First-principles data

r²SCAN run on Sc-Ni-Au compound ScNi4Au [No. 216], neutral nickel on the gold site, 24-atom host supercell finished: mean outward relaxation of the nearest neighbours around the defect = -0.035 angstrom, maximum host-atom displacement = 0.038 angstrom
r²SCAN run on indium gallium arsenide (In2Ga3As5) [No. 8], neutral indium vacancy, 30-atom host supercell finished: mean outward relaxation of the nearest neighbours around the defect = -0.324 angstrom, maximum host-atom displacement = 0.396 angstrom
r²SCAN run on lanthanum iridium gallium arsenide (La2Ir4GaAs3) [No. 115], neutral arsenic vacancy (5-fold site), 30-atom host supercell finished: mean outward relaxation of the nearest neighbours around the defect = 0.001 angstrom, maximum host-atom displacement = 0.289 angstrom
r²SCAN run on Hf5TaRu6 [Immm], neutral Ta-on-Hf antisite (site 1 of 3), 24-atom cell finished: mean outward relaxation of the nearest neighbours around the defect = -0.027 angstrom, maximum host-atom displacement = 0.028 angstrom
r²SCAN run on zirconium titanium nitride (Zr5Ti3N8) [No. 35], neutral zirconium vacancy (site 4 of 4), 32-atom host supercell finished: mean outward relaxation of the nearest neighbours around the defect = 0.071 angstrom, maximum host-atom displacement = 0.134 angstrom
r²SCAN run on lanthanum rhodium gallium germanide (LaRh2GaGe) [No. 107], neutral lanthanum vacancy, 25-atom host supercell finished: mean outward relaxation of the nearest neighbours around the defect = 0.000 angstrom, maximum host-atom displacement = 0.061 angstrom
r²SCAN run on barium manganese cobalt oxide (Ba3Mn2CoO9) [No. 160], neutral oxygen vacancy (site 2 of 3), 30-atom host supercell finished: mean outward relaxation of the nearest neighbours around the defect = 0.086 angstrom, maximum host-atom displacement = 0.217 angstrom
r²SCAN run on barium rhodium bismuth oxide (Ba3Rh2BiO9) [No. 164], neutral rhodium vacancy, 30-atom host supercell finished: mean outward relaxation of the nearest neighbours around the defect = 0.224 angstrom, maximum host-atom displacement = 0.303 angstrom
rVV10 run on NbOCl2Br [No. 5], neutral niobium vacancy, 30-atom host supercell (remark: doubtful: the result may have an error that comes from the set-up or the analysis) finished: mean outward relaxation of the nearest neighbours around the defect = -0.152 angstrom
r²SCAN run on Ta-Ru-Co compound Ta2Ru3Co3 [No. 99], neutral ruthenium vacancy (next to 4 Co, 4 Ru and 4 Ta), 32-atom host supercell finished: mean outward relaxation of the nearest neighbours around the defect = -0.026 angstrom, maximum host-atom displacement = 0.053 angstrom
r²SCAN run on magnesium zinc oxide (MgZnO2) [No. 10], neutral oxygen vacancy (next to 1 Mg and 5 Zn), 32-atom host supercell finished: mean outward relaxation of the nearest neighbours around the defect = -0.069 angstrom, maximum host-atom displacement = 0.388 angstrom
r2SCAN+rVV10 run on Hf2ZrS2Se4 [No. 156], neutral sulfur vacancy (next to 3 Zr), 36-atom host supercell finished: mean outward relaxation of the nearest neighbours around the defect = 0.068 angstrom, maximum host-atom displacement = 0.069 angstrom
r²SCAN run on Ti4SnSiN2 [P-6m2], neutral Sn-on-Ti antisite (site 2 of 2), 32-atom cell finished: mean outward relaxation of the nearest neighbours around the defect = 0.124 angstrom, maximum host-atom displacement = 0.150 angstrom
r²SCAN run on calcium zinc phosphide (CaZn2P2) [No. 164], neutral zinc vacancy, 30-atom host supercell finished: mean outward relaxation of the nearest neighbours around the defect = 0.023 angstrom, maximum host-atom displacement = 0.136 angstrom
r²SCAN run on zirconium titanium copper silicide (ZrTiCu2Si4) [No. 99], neutral silicon on the copper site, 32-atom host supercell finished: mean outward relaxation of the nearest neighbours around the defect = 0.012 angstrom, maximum host-atom displacement = 0.127 angstrom
PBEsol run on beryllium cadmium mercury selenide (BeCdHg6Se8) [No. 111], neutral selenium vacancy (next to 1 Be), 32-atom host supercell (remark: doubtful: the result may have an error that comes from the set-up or the analysis) finished: mean outward relaxation of the nearest neighbours around the defect = 0.696 angstrom
r²SCAN run on Hf3Co4Ge2Si2 [No. 71], neutral germanium on the cobalt site, 33-atom host supercell finished: mean outward relaxation of the nearest neighbours around the defect = 0.055 angstrom, maximum host-atom displacement = 0.241 angstrom
r²SCAN run on gallium aluminum phosphide (Ga2AlP3) [No. 115], neutral aluminum on the gallium site (site 2 of 3), 48-atom host supercell finished: mean outward relaxation of the nearest neighbours around the defect = 0.001 angstrom, maximum host-atom displacement = 0.004 angstrom
r²SCAN run on calcium lanthanum aluminum nitride (Ca2LaAlN) [No. 123], neutral lanthanum on the calcium site, 30-atom host supercell finished: mean outward relaxation of the nearest neighbours around the defect = -0.012 angstrom, maximum host-atom displacement = 0.083 angstrom
r²SCAN run on HfTi2SiO8 [No. 3], neutral titanium vacancy (site 1 of 2), 24-atom host supercell finished: mean outward relaxation of the nearest neighbours around the defect = 0.119 angstrom, maximum host-atom displacement = 0.289 angstrom
r²SCAN run on K4W2OCl10 [No. 139], neutral potassium vacancy (10-fold site), 34-atom host supercell finished: mean outward relaxation of the nearest neighbours around the defect = -0.010 angstrom, maximum host-atom displacement = 0.134 angstrom
r²SCAN run on Na2PbGeSe4 [No. 8], neutral sodium vacancy, 32-atom host supercell finished: mean outward relaxation of the nearest neighbours around the defect = -0.111 angstrom, maximum host-atom displacement = 0.922 angstrom
r²SCAN run on Hf3TiN4 [Cmmm], neutral Ti vacancy, 32-atom cell finished: mean outward relaxation of the nearest neighbours around the defect = 0.100 angstrom, maximum host-atom displacement = 0.125 angstrom
r²SCAN run on Ti-Pt-Al compound TiPtAl [No. 194], neutral titanium vacancy, 36-atom host supercell finished: mean outward relaxation of the nearest neighbours around the defect = -0.039 angstrom, maximum host-atom displacement = 0.277 angstrom
r²SCAN run on lanthanum indium oxide (La6In2O) [No. 225], neutral indium vacancy, 36-atom host supercell finished: mean outward relaxation of the nearest neighbours around the defect = 0.031 angstrom, maximum host-atom displacement = 0.127 angstrom
r²SCAN run on double perovskite Ba2LuBiO6, neutral barium vacancy, 30-atom host supercell finished: mean outward relaxation of the nearest neighbours around the defect = 0.093 angstrom, maximum host-atom displacement = 0.143 angstrom
PBEsol run on rubidium lithium yttrium chloride (RbLi2YCl6) [No. 148], neutral lithium vacancy, 40-atom host supercell finished: mean outward relaxation of the nearest neighbours around the defect = 0.179 angstrom, maximum host-atom displacement = 0.292 angstrom
r²SCAN run on gallium aluminum phosphide (Ga7AlP8) [No. 6], neutral phosphorus vacancy (site 4 of 6), 32-atom host supercell finished: mean outward relaxation of the nearest neighbours around the defect = -0.176 angstrom, maximum host-atom displacement = 0.301 angstrom
r²SCAN run on cesium rubidium platinum carbide (CsRbPtC2) [No. 156], neutral cesium vacancy, 30-atom host supercell finished: mean outward relaxation of the nearest neighbours around the defect = 0.066 angstrom, maximum host-atom displacement = 0.425 angstrom
r²SCAN run on Zr-Ti-Au compound Zr2TiAu [No. 123], neutral titanium vacancy, 32-atom host supercell finished: mean outward relaxation of the nearest neighbours around the defect = -0.018 angstrom, maximum host-atom displacement = 0.270 angstrom
r²SCAN run on Ta-Sn compound TaSn2 [No. 140], neutral tantalum vacancy, 24-atom host supercell finished: mean outward relaxation of the nearest neighbours around the defect = 0.004 angstrom, maximum host-atom displacement = 0.084 angstrom
r²SCAN run on W-Mo compound W3Mo4 [No. 139], neutral molybdenum vacancy (site 1 of 2), 35-atom host supercell finished: mean outward relaxation of the nearest neighbours around the defect = -0.016 angstrom, maximum host-atom displacement = 0.027 angstrom